First-principles data

| compound | space group | system | method | remark | result |
|---|---|---|---|---|---|
| zirconium platinum silicide (Zr<sub>4</sub>PtSi<sub>4</sub>) | C2/m, monoclinic | - | vdW-DF2 | - | mean density of states in a window of roughly ±0.2 eV centred on E<sub>F</sub> 0.533 states/eV per atom |
| scandium oxide (Sc<sub>4</sub>O) | Cmce, orthorhombic | shear strain of +1.2% between the [001] and [010] directions | r²SCAN | - | mean density of states in a window of roughly ±0.2 eV centred on E<sub>F</sub> 1.583 states/eV per atom; elastic strain energy 0.301 meV/atom; τ<sub>shear</sub> 0.441 GPa |
| NpRh2Ge2 | I4/mmm | +3% uniaxial strain along [001] | BEEF-vdW | doubtful: the cell isn't fully relaxed | mean density of states in a window of roughly ±0.2 eV centred on E<sub>F</sub> 1.276 states/eV per atom; spin polarization near E<sub>F</sub> 64.04 %; max. atomic spin moment m<sub>s</sub> 4.025 Bohr magnetons; elastic strain energy -0.777 meV/atom; uniaxial stress (tension positive) 4.380 GPa |
| BaAgAlGa2 | Imm2 | on the lattice of BaAgInGa2 | PBEsol | - | mean density of states in a window of roughly ±0.2 eV centred on E<sub>F</sub> 0.430 states/eV per atom |